DFT results

At the transition-state theory on ωB97M-V//r2SCAN+rVV10 level, H2 adsorbed on amorphous SiO2 with 4.1 OH per nm², carrying the product of O-H* + MoCp2H2 → O-MoH(C5H5)2* + H2 (1.45 nm² slab cell, gas phase at 10 Pa) (remark: not checked against measurements; one patch of a glass that a learned potential made; the precursor's own reaction is doubtful; the slab has a lower form) shows a log10 of the equilibrium fractional coverage by the intact molecule, ignoring reactions (250 °C) of -7.4.

According to transition-state theory on ωB97M-V//r2SCAN+rVV10, MoO2Cl2 adsorbed on a full inhibitor layer of butyl(dimethylamino)dimethylsilane (bound by SiMe2(nBu)(NMe2) + H* → SiC6H15* + C2H7N; 2.7 per nm²), less one molecule per cell, on OH-terminated amorphous Al2O3 (7.2 OH nm⁻²) (1.11 nm² slab cell, gas phase at 10 Pa) (remark: not checked against measurements; one patch of a glass that a learned potential made; the reference layer relaxed to a lower form; the slab has a lower form; with estimated vibrations) has a log10 of the equilibrium fractional coverage by the intact molecule, ignoring reactions (400 °C) of -6.2.

At the transition-state theory on r2SCAN+rVV10 level, tricarbonyl(trimethylenemethane)ruthenium adsorbed on a full inhibitor layer of 3-hexyne (bound by hexyne → C6H9* + ½ H2; 3.3 per nm²) on bare Mo(110) (1.54 nm² cell, gas at 10 Pa) (remark: not checked against measurements; with estimated vibrations) shows a log10 of the equilibrium fractional coverage by the intact molecule, ignoring reactions (250 °C) of -9.6.

According to transition-state theory on r2SCAN+rVV10, tetrakis(dimethylamido)hafnium adsorbed on a full inhibitor layer of aniline (bound by aniline + OH* → C6H6N* + H2O; 3.9 per nm²), less one molecule per cell, on OH-terminated amorphous Ta2O5 (4.7 OH nm⁻²) (1.27 nm² slab cell, gas phase at 10 Pa) (remark: not checked against measurements; one patch of a glass that a learned potential made; the slab has a lower form; with estimated vibrations) has a log10 of the equilibrium fractional coverage by the intact molecule, ignoring reactions (250 °C) of -8.5.

At the transition-state theory on optB88-vdW//r2SCAN+rVV10 level, MoCl5 adsorbed on a full inhibitor layer of (dimethylamino)trimethylsilane (bound by SiMe3(NMe2) → SiC5H14N* + ½ H2; 2.0 per nm²), less one molecule per cell, on clean W(110) (1.48 nm² slab cell, gas phase at 10 Pa) (remark: not checked against measurements; with estimated vibrations) shows a log10 of the equilibrium fractional coverage by the intact molecule, ignoring reactions (400 °C) of 0.0.

According to transition-state theory on optB88-vdW//r2SCAN+rVV10, tricarbonyl(trimethylenemethane)ruthenium adsorbed on a full inhibitor layer of methanethiol (bound by MeSH → CH3S* + ½ H2; 6.3 per nm²), less one molecule per cell, on clean Ru(0001) (1.57 nm² slab cell, gas phase at 10 Pa) (remark: not checked against measurements; with estimated vibrations) has a log10 of the equilibrium fractional coverage by the intact molecule, ignoring reactions (250 °C) of -7.9.

According to transition-state theory on r2SCAN+rVV10, MoCl5 adsorbed on a full inhibitor layer of pivalic acid (bound by tBuCOOH + NH2* → C5H9O2* + NH3; 3.4 per nm²), less one molecule per cell, on amorphous Si3N4 with surface densities of 4.3 NH2 and 4.3 NH per nm² (1.16 nm² slab cell, gas phase at 10 Pa) (remark: not checked against measurements; one patch of a glass that a learned potential made; the slab has a lower form; with estimated vibrations) has a log10 of the equilibrium fractional coverage by the intact molecule, ignoring reactions (400 °C) of -6.8.

At the transition-state theory on rev-vdW-DF2//r2SCAN+rVV10 level, tricarbonyl(trimethylenemethane)ruthenium adsorbed on TiN(100) (clean surface) (1.16 nm² slab cell, gas phase at 10 Pa) (remark: not checked against measurements) shows a log10 of the equilibrium fractional coverage by the intact molecule, ignoring reactions (250 °C) of -5.7.

According to transition-state theory on r2SCAN+rVV10, MoO2Cl2 adsorbed on a full inhibitor layer of pyridine (bound by pyridine → C5H4N* + ½ H2; 4.7 per nm²) on clean Cu(111) (1.48 nm² slab cell, gas phase at 10 Pa) (remark: not checked against measurements; the adsorbed precursor is ionized, so this holds only at about one per cell; with estimated vibrations) has a log10 of the equilibrium fractional coverage by the intact molecule, ignoring reactions (400 °C) of -4.1.

At the transition-state theory on r2SCAN+rVV10 level, (cyclopentadienyl)tris(dimethylamido)hafnium adsorbed on a full inhibitor layer of aniline (bound by aniline + OH* → C6H6N* + H2O; 4.2 per nm²), less one molecule per cell, on OH-terminated amorphous HfO2 (6.7 OH nm⁻²) (1.19 nm² slab cell, gas phase at 10 Pa) (remark: not checked against measurements; one patch of a glass that a learned potential made; with estimated vibrations) shows a log10 of the equilibrium fractional coverage by the intact molecule, ignoring reactions (250 °C) of -8.3.

At the transition-state theory on r2SCAN+rVV10 level, (dimethylamino)trimethylsilane adsorbed on model of the native oxide film on cobalt, wurtzite CoO(0001) with bridging OH at a surface density of 5.7 nm⁻² (1.40 nm² slab cell, gas phase at 10 Pa) (remark: not checked against measurements) shows a log10 of the equilibrium fractional coverage by the intact molecule, ignoring reactions (250 °C) of -6.5.